With HISS + transition-state theory with a kT/h prefactor, we obtain for an O vacancy near the nitrided SiO$_{2}$/4H-SiC interface (polar faces) (2.3 Å into the amorphous SiO2 from interface 1, the Si face, (0001), of 4H-SiC against nitrided SiO2, total charge +1, reaction: Si-H-Si → Si-Si + H on a nearby anion) (remark: one path at one site in one model; a higher saddle may be missing; the products have a lower arrangement; not checked against measurements) a decadic logarithm of the ZPVE-corrected rate constant of the reverse reaction in s⁻¹ at 125 °C of -4.9 and a decadic logarithm of the ZPVE-corrected rate constant of the reverse reaction in s⁻¹ at 400 °C of 2.6.